Simulation summary

Within r2SCAN+U, Mn1 O8 Ta2 Zn2 (space group No. 15) is found to have an energy above hull of 8 meV/atom, a density of 7.48 g/cm³ and a formation energy with spin-orbit coupling of -2.594 eV/atom. A V$_{\mathrm{O}}$ center in Ag2 Ba1 O2 (space group No. 141) (in equilibrium with the phases into which the crystal would decompose) was studied in r2SCAN with HSE06 band edges, where its formation energy with Fermi level at valence band top (charge -4) equals 14.48 eV. Within r2SCAN meta-GGA, the (001) surface of CuNiF5 (space group P-1) (ending in half a plane of NiF over F) is found to have a work function of 7.12 eV. Within r2SCAN meta-GGA, the (20$\bar{1}$) surface plane of B4 Dy4 F2 O11 (space group No. 15) (BO (out of BOF) termination above F (out of BOF), O, O, O, B, DyO, Dy$_{2}$O, DyO, B, O, O, O, BOF, BOF and O) is found to have a surface energy of 1.14 J/m2. Within r2SCAN meta-GGA, the (10$\bar{1}$) surface plane of La1 Nb3 O9 (space group No. 11) (La termination above 2 O) is found to have an outer atoms move out from slab middle (La) of -0.21 Å. Within HSE06 hybrid DFT, the random-alloy phase of As$_{2}$Te$_{1.889}$Se$_{1.111}$ (space group No. 12) is found to have a gaps to the conduction edge at other points (near k = (0.62, 0, −0.49)) of 0.84 eV, a gaps to the conduction edge at other points (near k = (0.03, 0, 0.31)) of 0.85 eV, a gaps to the conduction edge at other points (near k = (0.26, 0, −0.47)) of 0.91 eV and a gaps to the conduction edge at other points (zone-boundary point k = (1, 0, 0)) of 0.99 eV. The (010) surface of CrAsO4 (space group Pnma) (ending in half a plane of Cr over O) was studied in r2SCAN+U, where its mean surface energy equals 1.30 J/m², its filled surface states above valence top equals 0.14 eV, its empty surface states below conduction bottom equals 0.91 eV and its mean tensile surface stress averaged over directions equals -0.5 N/m. Te as a dilute alloying solute in Ge1 Sc1 (space group No. 63) was studied in r2SCAN meta-GGA (remark: it replaces Ge), where its heat of solution at saturation equals 1.71 eV and its change of volume equals 10.2 Å³ per solute atom.